Q: What does r²SCAN+rVV10 give for RuCp2 adsorbed on α-cristobalite SiO2(101) with 4.9 F per nm² (molecularly adsorbed at 0.61 per nm²)?
A: The shortest nonbonded distance from adsorbate H to surface Si is 3.00 Å and the largest change in Ru-C bond length on adsorption is -0.012 Å.